amorphous InGaZnO₄, O atom (bonded to 2 In, 1 Ga and 1 Zn; 3.70 Å from the defect) at interstitial H (charge -1; as H on metal; nearest metals Ga at 1.6 Å, Zn at 2.0 Å, Ga at 2.8 Å, In at 3.0 Å and Ga at 3.3 Å); HSE06 on r²SCAN geometries (remark: such values missed their lab check; a learned potential made the glass; usually not the lowest form at this charge; includes a lasting rearrangement of the glass); ¹⁷O quadrupolar coupling constant C_Q: 2.41 MHz